formula & system & method & mean bond length from Cd to the ligand's ring N [Å] & mean bond length from Cd to water [Å] & number of hydrogen bonds donated to the outer waters & number of hydrogen bonds accepted from the outer waters \\
\hline
aqueous [Cd(C3H4N2)2(H2O)4]²⁺ & octahedral, singlet, ligand bound by 2 ring N, protonated at ring N ×2; ligand, in any protonation state: imidazole & B3LYP-D4/C-PCM with 12 explicit outer waters & 2.294 & 2.388 & 9 & 1 \\